CaAg3Ga2 [#65] / DFT (r2SCAN) / states at the Fermi level per eV per atom of its element (Ca 3d): 0.43 / states at the Fermi level per eV per atom of its element (Ag 4d): 0.053 / states at the Fermi level per eV per atom of its element (Ga 4s): 0.069 / states at the Fermi level per eV per atom of its element (Ga 4p): 0.42
La2Pd4Ga3Bi [#115] / DFT (r2SCAN) / states at the Fermi level per eV per atom of its element (Bi 6p): 0.33